Relaxed structures from a DFT study of Ca on Y's site next to interstitial H in Y2O3 (Ia-3)

They can include metastable forms and reference structures, such as a clean host or a free molecule. Learned potentials proposed many of the starting structures, and made any amorphous part.

A periodic cell (CaHO96Y63, charge +1, net moment 1 μB), relaxed in HSE06:
161
Lattice="0 -10.5872 -10.5872 10.5872 0 10.5872 -10.5872 -10.5872 0" pbc="T T T"
O -1.594 -11.835 -9.442
O -4.096 -14.281 -9.313
O -6.52 -17.093 -9.036
Y -2.644 -13.148 -8.025
Y -7.931 -18.522 -7.933
Ca -5.047 -15.856 -7.896
Y -0.334 -10.564 -7.935
O -4.047 -11.742 -6.901
O 1.273 -9.419 -6.894
O -6.554 -14.649 -6.828
O -6.449 -19.576 -6.564
O -4.086 -17.511 -6.568
O -1.181 -12.19 -6.575
O -8.971 -17.146 -6.453
O -1.599 -9.311 -6.448
O -3.521 -14.465 -6.217
Y -5.399 -13.143 -5.603
Y 0.004 -7.932 -5.632
H -2.91 -14.106 -5.537
Y -2.61 -16.398 -5.264
Y -7.941 -15.528 -5.286
Y -2.651 -10.919 -5.297
Y 2.645 -10.241 -5.29
Y 0.003 -13.224 -4.96
Y -5.303 -18.538 -4.949
O -1.676 -14.604 -4.216
O -3.688 -19.912 -4.137
O -6.894 -17.146 -4.135
O 1.599 -11.856 -4.139
O -3.692 -9.313 -4.131
O -1.146 -17.513 -4.02
O -6.464 -14.257 -3.998
O -4.135 -12.189 -4.029
O 1.157 -8.982 -4.022
O -1.16 -6.897 -3.998
O -4.023 -17.074 -3.675
O -9.326 -14.728 -3.681
O 1.243 -14.717 -3.697
O -1.276 -11.748 -3.696
O 4.021 -9.426 -3.687
Y -0.344 -5.286 -2.652
Y -2.651 -18.555 -2.622
Y -5.641 -15.883 -2.643
Y -0.347 -15.886 -2.646
Y -7.95 -13.238 -2.631
Y -2.653 -13.227 -2.635
Y 2.639 -13.235 -2.648
Y -4.954 -10.59 -2.65
Y 0.339 -10.585 -2.647
Y 5.632 -10.591 -2.645
Y -2.664 -7.941 -2.642
Y 2.639 -7.939 -2.646
O -1.265 -20.02 -1.597
O 1.263 -17.028 -1.611
O -4.023 -14.725 -1.608
O 4.02 -11.753 -1.606
O -6.566 -11.748 -1.603
O -1.278 -9.422 -1.6
O 1.245 -6.457 -1.599
O -1.156 -14.28 -1.295
O -9.432 -12.187 -1.267
O 1.155 -12.191 -1.275
O -4.147 -9 -1.274
O 6.448 -8.986 -1.268
O 4.127 -6.898 -1.272
O -1.146 -3.668 -1.275
O -1.603 -17.156 -1.163
O -6.901 -14.616 -1.153
O 3.691 -14.616 -1.163
O -3.691 -11.862 -1.162
O 1.597 -9.316 -1.156
O 6.898 -11.855 -1.15
O -1.657 -6.56 -1.094
Y 0.008 -18.525 -0.342
Y -5.297 -13.241 -0.344
Y 5.286 -13.236 -0.343
Y -0.004 -7.948 -0.332
Y 2.658 -16.232 -0.003
Y -2.648 -15.54 -0.003
Y -7.947 -10.945 -0.002
Y 2.645 -10.934 -0.006
Y -2.649 -10.25 -0.002
Y 7.937 -10.226 -0.003
Y 2.643 -5.644 0
Y -2.612 -4.832 -0.036
Y 0.004 -13.243 0.338
Y -5.382 -8.022 0.304
Y 5.29 -7.934 0.345
Y 0.03 -2.633 0.354
O -3.589 -6.648 0.975
O 1.616 -14.616 1.16
O -1.602 -11.867 1.152
O -6.923 -9.346 1.164
O 3.686 -9.312 1.151
O 6.9 -6.564 1.157
O 1.606 -4.025 1.159
O 1.175 -17.485 1.271
O -4.132 -14.28 1.268
O -6.455 -12.201 1.27
O 4.138 -12.191 1.272
O -1.166 -9 1.281
O 9.434 -8.974 1.274
O 1.153 -6.897 1.272
O -1.265 -14.729 1.592
O 1.271 -11.755 1.596
O -4.039 -9.425 1.597
O 6.565 -9.424 1.606
O 4.023 -6.449 1.601
O -1.262 -4.094 1.616
O 1.27 -1.159 1.612
Y 0.349 -15.882 2.647
Y -2.645 -13.243 2.644
Y 2.644 -13.236 2.641
Y -0.334 -10.615 2.641
Y 4.937 -10.566 2.635
Y 2.65 -7.933 2.64
Y 7.942 -7.932 2.649
Y 0.343 -5.291 2.645
Y 5.641 -5.294 2.647
Y 2.652 -2.653 2.65
Y -5.646 -10.605 2.655
Y -2.631 -8.026 2.704
O -4.022 -11.749 3.685
O 1.27 -9.429 3.68
O -1.256 -6.501 3.671
O 9.322 -6.448 3.7
O 4.023 -4.138 3.69
O 1.159 -14.277 4.023
O -1.157 -12.2 4.02
O 4.13 -8.969 4.022
O 6.456 -6.896 4.025
O 1.155 -3.687 4.02
O 3.656 -11.819 4.127
O -1.597 -9.337 4.144
O 1.606 -6.562 4.132
O 6.899 -4.025 4.136
O 3.687 -1.274 4.138
Y 0.035 -7.961 4.933
Y 5.291 -2.653 4.947
Y -2.651 -10.947 5.297
Y 2.639 -10.225 5.297
Y 7.939 -5.637 5.297
Y 2.643 -4.944 5.291
Y 0.003 -13.233 5.638
Y 5.29 -7.934 5.637
O 3.685 -6.558 6.446
O 1.61 -11.858 6.456
O 8.983 -4.019 6.455
O 1.155 -8.985 6.561
O 4.125 -3.688 6.562
O 6.449 -1.605 6.563
O -1.267 -11.74 6.894
O 4.021 -9.427 6.896
O 6.561 -6.45 6.901
Y 0.349 -10.587 7.941
Y 2.638 -7.934 7.927
Y 4.945 -5.29 7.934
Y 7.937 -2.626 7.924
O 6.565 -4.11 8.967
O 4.124 -6.914 9.294
O 1.611 -9.314 9.426

A periodic cell (CaHO96Y63), relaxed in HSE06:
161
Lattice="0 -10.5872 -10.5872 10.5872 0 10.5872 -10.5872 -10.5872 0" pbc="T T T"
O -1.53 -11.804 -9.498
O -4.201 -14.345 -9.318
O -6.555 -17.029 -8.976
Y -4.974 -15.904 -7.98
Ca -2.651 -13.146 -8.042
Y -7.946 -18.534 -7.938
Y -0.347 -10.595 -7.946
O -6.504 -14.693 -6.881
O 1.275 -9.419 -6.9
O -4.091 -11.691 -6.83
O -6.446 -19.564 -6.565
O -4.131 -17.446 -6.552
O -8.973 -17.144 -6.456
O -1.141 -12.143 -6.538
O -1.607 -9.296 -6.453
O -3.591 -14.516 -6.234
H -2.933 -14.088 -5.654
Y -5.382 -13.128 -5.611
Y -0.002 -7.935 -5.644
Y -7.934 -15.527 -5.292
Y -2.648 -10.923 -5.313
Y 2.642 -10.24 -5.296
Y -2.609 -16.383 -5.24
Y -0.004 -13.212 -4.97
Y -5.306 -18.539 -4.936
O -1.668 -14.608 -4.212
O -3.688 -19.909 -4.136
O -6.895 -17.145 -4.136
O 1.604 -11.853 -4.139
O -3.694 -9.313 -4.127
O -1.147 -17.515 -4.006
O -6.467 -14.26 -4.014
O -4.139 -12.199 -4.01
O 1.157 -8.979 -4.026
O -1.162 -6.898 -4.025
O -4.025 -17.078 -3.66
O -9.318 -14.726 -3.694
O 1.249 -14.721 -3.693
O -1.274 -11.755 -3.673
O 4.021 -9.426 -3.689
Y 2.639 -13.234 -2.65
Y -2.654 -18.559 -2.612
Y -5.642 -15.877 -2.644
Y -0.343 -15.883 -2.645
Y -7.952 -13.236 -2.632
Y -2.651 -13.225 -2.64
Y -4.946 -10.582 -2.642
Y 0.342 -10.586 -2.65
Y 5.634 -10.599 -2.643
Y -2.648 -7.937 -2.649
Y 2.64 -7.937 -2.645
Y -0.354 -5.291 -2.647
O -1.267 -20.019 -1.598
O 1.264 -17.03 -1.61
O -4.023 -14.725 -1.606
O -6.562 -11.747 -1.603
O 4.015 -11.749 -1.609
O -1.272 -9.427 -1.605
O 1.267 -6.449 -1.607
O -1.154 -14.282 -1.29
O -9.423 -12.191 -1.266
O 1.154 -12.19 -1.273
O -4.135 -8.985 -1.266
O 6.442 -8.989 -1.27
O 4.134 -6.896 -1.273
O -1.16 -3.685 -1.285
O -1.604 -17.152 -1.159
O -6.895 -14.614 -1.158
O 3.678 -14.613 -1.164
O -3.687 -11.859 -1.156
O 6.89 -11.861 -1.151
O 1.602 -9.314 -1.162
O -1.61 -6.564 -1.16
Y 0 -18.528 -0.341
Y -5.295 -13.235 -0.346
Y 5.291 -13.247 -0.339
Y -0.003 -7.934 -0.349
Y 2.645 -16.227 -0.008
Y -2.649 -15.537 -0.001
Y -7.941 -10.937 0.007
Y 2.647 -10.93 -0.006
Y -2.644 -10.243 -0.003
Y 7.949 -10.244 0.008
Y 2.644 -5.64 0.003
Y -2.648 -4.944 0.015
Y -0.001 -13.235 0.339
Y -5.292 -7.953 0.34
Y 5.291 -7.939 0.345
Y -0.006 -2.654 0.351
O 3.68 -9.307 1.15
O 1.608 -14.611 1.153
O -1.603 -11.861 1.153
O -6.897 -9.314 1.16
O -3.693 -6.588 1.162
O 6.895 -6.56 1.153
O 1.626 -4.027 1.166
O 1.169 -17.482 1.267
O -4.132 -14.276 1.268
O -6.443 -12.192 1.271
O 4.132 -12.183 1.269
O -1.16 -8.985 1.27
O 9.426 -8.953 1.273
O 1.155 -6.898 1.268
O -1.266 -14.723 1.595
O 1.268 -11.751 1.599
O -4.022 -9.437 1.605
O 6.561 -9.424 1.605
O 4.024 -6.451 1.604
O -1.246 -4.174 1.552
O 1.292 -1.159 1.617
Y 0.35 -15.88 2.645
Y -2.648 -13.238 2.645
Y 2.646 -13.231 2.627
Y -5.639 -10.593 2.649
Y -0.349 -10.596 2.643
Y 4.944 -10.571 2.648
Y -2.643 -7.954 2.634
Y 2.644 -7.932 2.641
Y 7.942 -7.936 2.646
Y 0.331 -5.281 2.635
Y 5.639 -5.293 2.647
Y 2.648 -2.65 2.647
O -4.021 -11.749 3.688
O 1.263 -9.429 3.684
O -1.264 -6.485 3.696
O 9.32 -6.44 3.688
O 4.027 -4.139 3.695
O 1.177 -14.276 4.019
O -1.155 -12.198 4.02
O 4.122 -8.972 4.027
O 6.449 -6.895 4.024
O 1.161 -3.689 4.022
O 3.629 -11.837 4.126
O -1.609 -9.325 4.133
O 1.605 -6.569 4.138
O 6.9 -4.023 4.132
O 3.694 -1.267 4.139
Y 0.02 -7.96 4.934
Y 5.292 -2.65 4.948
Y -2.647 -10.941 5.296
Y 2.632 -10.224 5.299
Y 7.939 -5.638 5.293
Y 2.639 -4.948 5.291
Y 0.004 -13.234 5.64
Y 5.293 -7.939 5.64
O 8.983 -4.02 6.445
O 1.607 -11.856 6.459
O 3.684 -6.564 6.456
O 1.156 -8.983 6.569
O 4.126 -3.688 6.563
O 6.45 -1.606 6.564
O -1.266 -11.745 6.897
O 4.021 -9.43 6.902
O 6.56 -6.45 6.898
Y 2.648 -7.941 7.943
Y 4.945 -5.29 7.938
Y 7.94 -2.648 7.947
Y 0.348 -10.594 7.951
O 6.559 -4.13 8.974
O 4.132 -6.9 9.322
O 1.607 -9.314 9.434

A periodic cell (CaHO96Y63, charge +1, net moment 1 μB), relaxed in DD-r2SCAN (26.7% exact exchange):
161
Lattice="0 -10.5661 -10.5661 10.5661 0 10.5661 -10.5661 -10.5661 0" pbc="T T T"
O -1.59 -11.814 -9.424
O -4.086 -14.263 -9.297
O -6.504 -17.061 -9.016
Y -2.642 -13.126 -8.012
Y -7.914 -18.483 -7.914
Ca -5.036 -15.822 -7.873
Y -0.331 -10.546 -7.919
O -4.04 -11.723 -6.887
O 1.272 -9.401 -6.88
O -6.541 -14.62 -6.814
O -4.078 -17.473 -6.554
O -1.182 -12.172 -6.562
O -6.435 -19.537 -6.549
O -8.953 -17.111 -6.438
O -1.595 -9.295 -6.436
O -3.521 -14.441 -6.213
Y -5.39 -13.117 -5.591
Y 0.004 -7.917 -5.62
H -2.918 -14.067 -5.544
Y -2.604 -16.36 -5.252
Y -7.924 -15.499 -5.275
Y -2.645 -10.896 -5.286
Y 2.641 -10.223 -5.279
Y 0.004 -13.199 -4.951
Y -5.291 -18.5 -4.939
O -1.67 -14.577 -4.205
O -3.678 -19.871 -4.13
O -6.879 -17.112 -4.125
O 1.597 -11.833 -4.13
O -3.682 -9.295 -4.122
O -1.142 -17.479 -4.011
O -6.449 -14.229 -3.99
O -4.124 -12.167 -4.022
O 1.156 -8.964 -4.013
O -1.157 -6.884 -3.995
O -4.013 -17.038 -3.666
O -9.305 -14.697 -3.674
O 1.242 -14.688 -3.689
O -1.272 -11.725 -3.689
O 4.014 -9.408 -3.678
Y -2.643 -18.518 -2.617
Y -5.626 -15.851 -2.637
Y -0.343 -15.853 -2.64
Y -7.933 -13.212 -2.626
Y -2.646 -13.201 -2.63
Y 2.635 -13.209 -2.642
Y -4.943 -10.568 -2.644
Y 0.338 -10.563 -2.641
Y 5.62 -10.57 -2.639
Y -2.654 -7.921 -2.635
Y 2.636 -7.923 -2.639
Y -0.341 -5.28 -2.646
O -1.26 -19.98 -1.594
O 1.262 -16.994 -1.606
O -4.013 -14.694 -1.605
O -6.55 -11.724 -1.6
O 4.014 -11.731 -1.602
O -1.275 -9.403 -1.595
O 1.248 -6.443 -1.597
O -1.152 -14.251 -1.291
O -9.411 -12.163 -1.264
O 1.154 -12.167 -1.272
O -4.136 -8.977 -1.267
O 6.437 -8.969 -1.265
O 4.122 -6.885 -1.268
O -1.14 -3.656 -1.275
O -1.598 -17.121 -1.16
O -6.886 -14.587 -1.15
O 3.685 -14.588 -1.16
O -3.682 -11.836 -1.16
O 1.594 -9.297 -1.152
O 6.886 -11.833 -1.146
O -1.647 -6.541 -1.1
Y 0.01 -18.489 -0.339
Y -5.284 -13.214 -0.342
Y 5.277 -13.213 -0.338
Y -0.005 -7.927 -0.332
Y 2.655 -16.197 0
Y -2.641 -15.51 -0.002
Y -7.931 -10.924 -0.002
Y 2.641 -10.91 -0.006
Y -2.643 -10.229 0
Y 7.924 -10.209 -0.003
Y 2.64 -5.631 0
Y -2.598 -4.822 -0.045
Y 0.005 -13.216 0.336
Y -5.382 -8.012 0.303
Y 5.282 -7.918 0.343
Y 0.032 -2.628 0.352
O -3.584 -6.636 0.983
O 3.679 -9.294 1.149
O 1.614 -14.586 1.157
O -1.598 -11.84 1.15
O -6.914 -9.33 1.165
O 6.888 -6.551 1.154
O 1.604 -4.018 1.157
O 1.174 -17.45 1.27
O -4.122 -14.25 1.266
O -6.441 -12.177 1.268
O 4.132 -12.167 1.269
O -1.168 -8.975 1.281
O 9.417 -8.958 1.272
O 1.152 -6.883 1.269
O -1.261 -14.698 1.59
O 1.269 -11.73 1.593
O -4.034 -9.401 1.595
O 6.553 -9.407 1.604
O 4.017 -6.437 1.599
O -1.259 -4.088 1.61
O 1.268 -1.158 1.61
Y 0.347 -15.85 2.642
Y -2.638 -13.216 2.639
Y 2.64 -13.21 2.636
Y -0.33 -10.592 2.636
Y 4.929 -10.546 2.63
Y 2.646 -7.917 2.635
Y 7.928 -7.917 2.644
Y 0.341 -5.282 2.64
Y 5.629 -5.284 2.642
Y 2.648 -2.649 2.645
Y -5.634 -10.584 2.651
Y -2.628 -8.017 2.713
O -4.013 -11.724 3.678
O 1.269 -9.41 3.673
O -1.255 -6.488 3.665
O 9.305 -6.436 3.69
O 4.017 -4.13 3.683
O 1.157 -14.248 4.015
O -1.152 -12.175 4.013
O 4.124 -8.951 4.014
O 6.444 -6.883 4.017
O 1.154 -3.68 4.013
O 3.648 -11.795 4.117
O -1.589 -9.321 4.141
O 1.604 -6.548 4.124
O 6.887 -4.016 4.128
O 3.681 -1.272 4.131
Y 0.037 -7.944 4.928
Y 5.282 -2.648 4.939
Y -2.643 -10.925 5.288
Y 2.635 -10.206 5.287
Y 7.925 -5.624 5.286
Y 2.639 -4.936 5.281
Y 0.006 -13.207 5.625
Y 5.282 -7.918 5.625
O 1.61 -11.834 6.443
O 3.678 -6.545 6.433
O 8.966 -4.012 6.442
O 1.155 -8.966 6.549
O 4.118 -3.681 6.549
O 6.437 -1.601 6.55
O -1.262 -11.717 6.881
O 4.016 -9.408 6.884
O 6.549 -6.436 6.887
Y 0.348 -10.566 7.926
Y 2.633 -7.917 7.912
Y 4.938 -5.28 7.918
Y 7.923 -2.62 7.907
O 6.555 -4.104 8.947
O 4.117 -6.901 9.276
O 1.611 -9.295 9.407

A periodic cell (CaHO96Y63), relaxed in DD-r2SCAN (26.7% exact exchange):
161
Lattice="0 -10.5661 -10.5661 10.5661 0 10.5661 -10.5661 -10.5661 0" pbc="T T T"
O -1.528 -11.78 -9.478
O -4.192 -14.312 -9.299
O -6.541 -16.994 -8.954
Y -4.961 -15.867 -7.958
Ca -2.648 -13.118 -8.03
Y -7.929 -18.497 -7.921
Y -0.346 -10.576 -7.928
O -6.493 -14.664 -6.865
O 1.272 -9.402 -6.885
O -4.083 -11.674 -6.817
O -6.433 -19.525 -6.55
O -4.122 -17.412 -6.536
O -1.145 -12.126 -6.525
O -8.955 -17.11 -6.441
O -1.605 -9.28 -6.439
O -3.591 -14.494 -6.235
H -2.937 -14.048 -5.677
Y -5.373 -13.104 -5.599
Y -0.002 -7.921 -5.63
Y -7.919 -15.499 -5.28
Y -2.643 -10.902 -5.301
Y 2.637 -10.222 -5.284
Y -2.603 -16.344 -5.227
Y -0.004 -13.189 -4.96
Y -5.295 -18.501 -4.927
O -1.662 -14.582 -4.199
O -3.68 -19.868 -4.126
O -6.881 -17.111 -4.126
O 1.6 -11.83 -4.13
O -3.686 -9.296 -4.117
O -1.144 -17.481 -3.996
O -6.454 -14.232 -4.005
O -4.129 -12.178 -4.003
O 1.154 -8.961 -4.017
O -1.16 -6.885 -4.016
O -4.016 -17.042 -3.651
O -9.299 -14.698 -3.685
O 1.247 -14.692 -3.684
O -1.272 -11.732 -3.665
O 4.013 -9.408 -3.68
Y -2.648 -18.521 -2.606
Y -0.34 -15.851 -2.638
Y -5.629 -15.846 -2.637
Y -7.936 -13.211 -2.624
Y -2.645 -13.2 -2.634
Y 2.634 -13.207 -2.644
Y -4.937 -10.563 -2.635
Y 0.339 -10.565 -2.644
Y 5.621 -10.577 -2.637
Y -2.643 -7.922 -2.642
Y 2.635 -7.922 -2.639
Y -0.351 -5.281 -2.64
O -1.264 -19.979 -1.594
O 1.263 -16.997 -1.605
O -4.015 -14.696 -1.602
O -6.549 -11.725 -1.599
O 4.006 -11.725 -1.605
O -1.27 -9.409 -1.6
O 1.264 -6.437 -1.602
O -1.152 -14.254 -1.285
O -9.404 -12.167 -1.261
O 1.151 -12.166 -1.269
O -4.127 -8.967 -1.262
O 6.429 -8.971 -1.266
O 4.126 -6.883 -1.269
O -1.158 -3.677 -1.28
O -1.6 -17.118 -1.155
O -6.882 -14.586 -1.153
O 3.671 -14.584 -1.16
O -3.679 -11.836 -1.153
O 1.598 -9.296 -1.159
O -1.608 -6.551 -1.156
O 6.876 -11.836 -1.148
Y 0.001 -18.491 -0.336
Y -5.284 -13.209 -0.342
Y 5.28 -13.22 -0.336
Y -0.004 -7.918 -0.345
Y 2.641 -16.193 -0.005
Y -2.644 -15.509 0.001
Y -7.925 -10.914 0.009
Y 2.641 -10.906 -0.004
Y -2.639 -10.224 -0.001
Y 7.932 -10.225 0.009
Y 2.639 -5.628 0.005
Y -2.643 -4.934 0.016
Y -0.001 -13.209 0.338
Y -5.282 -7.935 0.341
Y 5.28 -7.923 0.345
Y -0.006 -2.649 0.351
O 3.672 -9.289 1.15
O 1.604 -14.583 1.152
O -1.601 -11.837 1.153
O -6.883 -9.296 1.16
O -3.684 -6.572 1.163
O 6.882 -6.547 1.153
O 1.622 -4.019 1.166
O 1.167 -17.447 1.267
O -4.124 -14.248 1.267
O -6.43 -12.168 1.27
O 4.123 -12.159 1.267
O -1.158 -8.967 1.269
O 9.407 -8.936 1.273
O 1.152 -6.884 1.268
O -1.264 -14.694 1.594
O 1.264 -11.728 1.597
O -4.014 -9.417 1.605
O 6.547 -9.406 1.604
O 4.016 -6.438 1.603
O -1.246 -4.164 1.553
O 1.289 -1.157 1.616
Y 0.347 -15.848 2.642
Y -2.642 -13.212 2.642
Y 2.64 -13.206 2.623
Y -5.626 -10.572 2.645
Y -0.346 -10.574 2.639
Y 4.935 -10.552 2.643
Y -2.638 -7.937 2.632
Y 2.638 -7.916 2.638
Y 7.925 -7.921 2.642
Y 0.328 -5.27 2.633
Y 5.626 -5.283 2.644
Y 2.644 -2.645 2.643
O -4.013 -11.726 3.682
O 1.26 -9.41 3.678
O -1.262 -6.471 3.692
O 9.301 -6.428 3.682
O 4.019 -4.131 3.689
O 1.174 -14.248 4.012
O -1.152 -12.174 4.014
O 4.114 -8.955 4.02
O 6.436 -6.882 4.018
O 1.16 -3.682 4.017
O 3.621 -11.813 4.118
O -1.606 -9.305 4.127
O 1.601 -6.555 4.132
O 6.886 -4.015 4.126
O 3.686 -1.265 4.133
Y 0.019 -7.944 4.929
Y 5.282 -2.644 4.942
Y -2.641 -10.917 5.287
Y 2.627 -10.205 5.29
Y 7.923 -5.626 5.284
Y 2.635 -4.94 5.282
Y 0.004 -13.208 5.628
Y 5.283 -7.925 5.629
O 1.605 -11.833 6.448
O 3.677 -6.552 6.445
O 8.965 -4.013 6.434
O 1.154 -8.965 6.558
O 4.118 -3.681 6.551
O 6.438 -1.603 6.552
O -1.263 -11.721 6.885
O 4.014 -9.413 6.89
O 6.547 -6.438 6.886
Y 0.345 -10.573 7.937
Y 2.643 -7.926 7.929
Y 4.938 -5.28 7.924
Y 7.925 -2.642 7.932
O 6.546 -4.121 8.957
O 4.125 -6.886 9.305
O 1.604 -9.296 9.417

A periodic cell (CaHO96Y63), relaxed in r2SCAN:
161
Lattice="0 -10.6089 -10.6089 10.6089 0 10.6089 -10.6089 -10.6089 0" pbc="T T T"
O -1.535 -11.831 -9.516
O -4.209 -14.369 -9.334
O -6.568 -17.06 -8.991
Ca -2.658 -13.172 -8.061
Y -7.961 -18.572 -7.953
Y -4.982 -15.932 -7.99
Y -0.347 -10.619 -7.96
O -6.521 -14.724 -6.893
O 1.279 -9.442 -6.913
O -4.096 -11.719 -6.846
O -6.457 -19.604 -6.578
O -4.14 -17.484 -6.564
O -1.148 -12.175 -6.555
O -8.991 -17.181 -6.466
O -1.611 -9.315 -6.463
O -3.604 -14.551 -6.26
H -2.944 -14.107 -5.689
Y -0.002 -7.953 -5.651
Y -5.394 -13.157 -5.621
Y -7.95 -15.562 -5.302
Y -2.654 -10.946 -5.323
Y 2.648 -10.264 -5.305
Y -2.614 -16.412 -5.249
Y -0.004 -13.241 -4.982
Y -5.317 -18.576 -4.948
O -1.67 -14.638 -4.219
O -3.695 -19.948 -4.145
O -6.91 -17.182 -4.145
O 1.606 -11.88 -4.149
O -3.701 -9.332 -4.136
O -1.147 -17.552 -4.011
O -6.478 -14.29 -4.019
O -4.149 -12.226 -4.017
O 1.157 -8.997 -4.031
O -1.163 -6.913 -4.03
O -4.032 -17.11 -3.665
O -9.335 -14.759 -3.7
O 1.253 -14.753 -3.699
O -1.279 -11.778 -3.68
O 4.027 -9.448 -3.695
Y 2.644 -13.261 -2.655
Y 0.339 -10.608 -2.655
Y -2.653 -7.953 -2.653
Y -0.352 -5.302 -2.65
Y -2.659 -18.597 -2.616
Y -5.651 -15.91 -2.647
Y -0.341 -15.916 -2.649
Y -7.968 -13.264 -2.635
Y -2.656 -13.253 -2.644
Y -4.958 -10.605 -2.646
Y 5.643 -10.621 -2.647
Y 2.646 -7.954 -2.649
O -1.271 -20.062 -1.6
O 1.269 -17.064 -1.612
O -4.029 -14.758 -1.608
O -6.577 -11.77 -1.605
O 4.021 -11.771 -1.612
O -1.277 -9.449 -1.607
O 1.271 -6.461 -1.609
O -1.155 -14.311 -1.293
O -9.445 -12.216 -1.268
O 1.153 -12.215 -1.276
O -4.146 -9.003 -1.269
O 6.453 -9.008 -1.273
O 4.144 -6.911 -1.276
O -1.16 -3.692 -1.287
O -1.607 -17.19 -1.157
O -6.91 -14.643 -1.156
O 3.685 -14.641 -1.163
O -3.694 -11.886 -1.156
O 6.904 -11.886 -1.151
O 1.605 -9.331 -1.161
O -1.614 -6.579 -1.158
Y 0.001 -18.566 -0.337
Y -5.306 -13.262 -0.342
Y 5.302 -13.274 -0.336
Y -0.004 -7.95 -0.345
Y 2.652 -16.257 -0.006
Y -2.655 -15.572 0
Y -7.957 -10.957 0.008
Y 2.652 -10.95 -0.004
Y -2.65 -10.267 -0.002
Y 7.964 -10.268 0.009
Y 2.649 -5.65 0.005
Y -2.654 -4.955 0.017
Y -0.001 -13.262 0.338
Y -5.303 -7.968 0.341
Y 5.301 -7.955 0.345
Y -0.006 -2.66 0.352
O 1.611 -14.64 1.154
O -1.607 -11.887 1.155
O -6.911 -9.331 1.162
O 3.687 -9.325 1.152
O -3.699 -6.601 1.165
O 6.909 -6.575 1.155
O 1.629 -4.033 1.169
O 1.17 -17.518 1.274
O -4.143 -14.305 1.274
O -6.454 -12.217 1.277
O 4.142 -12.208 1.274
O -1.161 -9.003 1.276
O 9.447 -8.973 1.28
O 1.154 -6.912 1.275
O -1.271 -14.755 1.6
O 1.272 -11.774 1.604
O -4.029 -9.458 1.611
O 6.576 -9.446 1.61
O 4.03 -6.462 1.61
O -1.254 -4.18 1.561
O 1.296 -1.159 1.623
Y 2.651 -13.259 2.634
Y -0.347 -10.617 2.65
Y -2.649 -7.97 2.642
Y 2.649 -7.948 2.648
Y 0.328 -5.292 2.643
Y 0.348 -15.913 2.652
Y -2.653 -13.265 2.652
Y -5.648 -10.615 2.656
Y 4.956 -10.594 2.654
Y 7.957 -7.953 2.653
Y 5.648 -5.304 2.654
Y 2.654 -2.655 2.654
O -4.028 -11.771 3.696
O 1.267 -9.45 3.692
O -1.268 -6.496 3.705
O 9.337 -6.452 3.696
O 4.033 -4.15 3.704
O 1.177 -14.305 4.027
O -1.155 -12.224 4.028
O 4.133 -8.991 4.035
O 6.46 -6.91 4.032
O 1.162 -3.696 4.03
O 3.635 -11.863 4.137
O -1.613 -9.342 4.146
O 6.914 -4.029 4.144
O 1.608 -6.584 4.15
O 3.701 -1.272 4.151
Y 0.019 -7.977 4.949
Y 5.303 -2.655 4.963
Y -2.652 -10.961 5.308
Y 2.637 -10.247 5.312
Y 7.956 -5.647 5.306
Y 2.645 -4.961 5.303
Y 0.004 -13.262 5.65
Y 5.304 -7.956 5.65
O 1.612 -11.882 6.472
O 3.691 -6.58 6.469
O 9.001 -4.027 6.459
O 1.157 -9.001 6.586
O 4.137 -3.696 6.58
O 6.462 -1.61 6.58
O -1.27 -11.767 6.913
O 4.028 -9.452 6.918
O 6.575 -6.461 6.914
Y 0.346 -10.616 7.969
Y 2.654 -7.958 7.961
Y 4.958 -5.301 7.956
Y 7.957 -2.653 7.964
O 6.574 -4.14 8.993
O 4.143 -6.914 9.341
O 1.611 -9.331 9.457
